Calculated properties

ZrMnSi (space group Pnma) by r2SCAN meta-GGA -> shear modulus 99 GPa, Young's modulus 236 GPa
Fe3Co3Ga2B (space group P-62m) by r2SCAN meta-GGA -> shear modulus 80 GPa, Young's modulus 208 GPa
magnesium zirconate (MgZrO3) (space group R3c) by r2SCAN+rVV10 -> shear modulus 89 GPa, Young's modulus 227 GPa
Cu2ZnSiSe2S2 (space group C2) by r2SCAN meta-GGA -> shear modulus 35 GPa, Young's modulus 91 GPa
Hg2Sn2Sb3P (space group C2) by r2SCAN+rVV10 -> shear modulus 22 GPa, Young's modulus 56 GPa
Y12Ni6Cd (space group Im-3) by r2SCAN meta-GGA -> shear modulus 26 GPa, Young's modulus 68 GPa
La6Rh3Pd (space group P21/m) by r2SCAN meta-GGA -> shear modulus 12 GPa, Young's modulus 34 GPa
beta-silver gallium oxide by r2SCAN+rVV10 -> shear modulus 15 GPa, Young's modulus 42 GPa
Ti4ON (space group P2/m) by r2SCAN meta-GGA -> shear modulus 108 GPa, Young's modulus 275 GPa
Mn2Co3Si (space group Cmmm) by r2SCAN meta-GGA -> shear modulus 123 GPa, Young's modulus 310 GPa
BiO(PO4) (space group P212121) by r2SCAN meta-GGA -> shear modulus 41 GPa, Young's modulus 97 GPa
RaCaCu2O4 (space group P4/mmm) by r2SCAN+U -> shear modulus 66 GPa, Young's modulus 167 GPa
MgNiGe (space group Pnma) by r2SCAN+rVV10 -> shear modulus 47 GPa, Young's modulus 123 GPa
Y4BiTe3 (space group Pm-3m) by r2SCAN+rVV10 -> shear modulus 32 GPa, Young's modulus 83 GPa
MnNi5 (space group P4/mmm) by r2SCAN meta-GGA -> shear modulus 100 GPa, Young's modulus 256 GPa
ZrCu2Cd (space group Fm-3m) by r2SCAN meta-GGA -> shear modulus 58 GPa, Young's modulus 151 GPa
BaMn2O(PO4)2 (space group C2) by r2SCAN+U -> shear modulus 31 GPa, Young's modulus 80 GPa
Sc4TiN5 (space group I4/m) by r2SCAN meta-GGA -> shear modulus 179 GPa, Young's modulus 426 GPa
famatinite-type Cu3AsSe4 by r2SCAN+rVV10 -> shear modulus 26 GPa, Young's modulus 70 GPa [lab value: shear modulus 25.2 GPa (298 K, ultrasound), Young's modulus 70 GPa (298 K)]
Mn3Co4Al (space group I4/mmm) by r2SCAN meta-GGA -> shear modulus 125 GPa, Young's modulus 311 GPa
FePd2Pt5 (space group P4/mmm) by r2SCAN meta-GGA -> shear modulus 80 GPa, Young's modulus 215 GPa
PdCu5Ga2 (space group Pbam) by r2SCAN meta-GGA -> shear modulus 46 GPa, Young's modulus 124 GPa
Hg2GeSiP4 (space group I-4) by r2SCAN meta-GGA -> shear modulus 43 GPa, Young's modulus 109 GPa
CuPt-ordered In2SbAs (space group R3m) by r2SCAN meta-GGA -> shear modulus 25 GPa, Young's modulus 63 GPa